Within DFT (r2SCAN), rhombohedral Ni<sub>3</sub>Si<sub>4</sub> (R-3m) is found to have a bulk modulus B<sub>0</sub> of 175 GPa.
Within DFT (r2SCAN), orthorhombic ZnMg<sub>4</sub>Ca (Pmma) is found to have a bulk modulus B<sub>0</sub> of 37 GPa.
Within DFT (r2SCAN), monoclinic Zn<sub>3</sub>Li<sub>3</sub>Ge<sub>6</sub>O<sub>16</sub> (P2<sub>1</sub>) is found to have a bulk modulus B<sub>0</sub> of 148 GPa.
orthorhombic Cu<sub>2</sub>Tl<sub>2</sub>GeSe<sub>4</sub> (Fmm2) was studied in r²SCAN+rVV10, where its bulk modulus B<sub>0</sub> equals 42 GPa.
tetragonal ZnLi<sub>2</sub>SiTe<sub>4</sub> (I-42m) was studied in r²SCAN+rVV10, where its bulk modulus B<sub>0</sub> equals 34 GPa.
MgPt5Ge (P4/mmm) was studied in DFT (r2SCAN), where its bulk modulus B<sub>0</sub> equals 201 GPa.
BaAu2SiSe4 (I222) was studied in r²SCAN+rVV10, where its bulk modulus B<sub>0</sub> equals 35 GPa.
Within DFT (r2SCAN), rhombohedral Ni<sub>9</sub>Gd<sub>2</sub>La (R-3m) is found to have a bulk modulus B<sub>0</sub> of 134 GPa.
Within DFT (r2SCAN), Ni6O7 (P-1) is found to have a bulk modulus B<sub>0</sub> of 182 GPa.
orthorhombic Al<sub>6</sub>Mn<sub>6</sub>Lu (Imm2) was studied in DFT (r2SCAN), where its bulk modulus B<sub>0</sub> equals 91 GPa.
Within DFT (r2SCAN), tetragonal W<sub>3</sub>Si<sub>4</sub> (I4/mmm) is found to have a bulk modulus B<sub>0</sub> of 248 GPa.
Within DFT (r2SCAN), Rb3AgPb4 (Pmmn) is found to have a bulk modulus B<sub>0</sub> of 14 GPa.